First-principles data

crystal  case  method  remark  initial-state part of the Ge 2p shift (relative to the perfect crystal) [eV]  final-state (screening) part of the Ge 2p shift (relative to the perfect crystal) [eV]
α-germanium  interstitial F atom adjacent to an interstitial O atom, at the measured lattice, charge -1, atom: Ge with 1 O at 1.79 Å, 1 F at 2.13 Å and 3 Ge at 2.42 to 2.48 Å, 1.8 Å from the defect  r2SCAN ΔSCF  such values missed their lab check; one k-point can split like atoms by about 0.3 eV  -0.41  0.34